We ran r²SCAN on SrInCuS₃ (Cmcm) and found that its Debye temperature ΘD from the average sound velocity is 248.0 K. When As4Te4SeS (P2/m) is calculated with rVV10, the Debye temperature ΘD from the average sound velocity is 219.5 K. We ran GGA-PBEsol on CdZn₄Se₄Te (Imm2) and found that its Debye temperature ΘD from the average sound velocity is 238.1 K. When HfTi₂NbN₄ (Pmm2) is calculated with GGA-PBEsol, the Debye temperature ΘD from the average sound velocity is 665.5 K. We ran GGA-PBEsol on NiAl₅ (C2/m) and found that its Debye temperature ΘD from the average sound velocity is 479.5 K. When V2CoSi2 (Immm) is calculated with GGA-PBEsol, the Debye temperature ΘD from the average sound velocity is 637.2 K. We ran PBEsol+D3(BJ) on BaMgOS (P6₃mc) and found that its Debye temperature ΘD from the average sound velocity is 304.7 K. When RbKCa₂P₂ (P4mm) is calculated with GGA-PBEsol, the Debye temperature ΘD from the average sound velocity is 232.0 K. We ran GGA-PBEsol on ZrAgAl₂ (P4/mmm) and found that its Debye temperature ΘD from the average sound velocity is 417.5 K. When Rb2Na4Ag2S3O (Pm) is calculated with HSE, the Debye temperature ΘD from the average sound velocity is 147.7 K. When Na₂BaS₂ (P-3m1) is calculated with GGA-PBEsol, the Debye temperature ΘD from the average sound velocity is 291.8 K. When CSi₇ (Pmm2) is calculated with r²SCAN, the Debye temperature ΘD from the average sound velocity is 721.1 K. We ran GGA-PBEsol on Sr2Si3GeO10 (P-1) and found that its Debye temperature ΘD from the average sound velocity is 588.4 K. We ran GGA-PBEsol on RuGe₂ (I4/mcm) and found that its Debye temperature ΘD from the average sound velocity is 406.1 K. We ran r²SCAN on BaCa₂La (P4/mmm) and found that its Debye temperature ΘD from the average sound velocity is 161.6 K. We ran GGA-PBEsol on Ge₃SnO₈ (P2/m) and found that its Debye temperature ΘD from the average sound velocity is 657.7 K.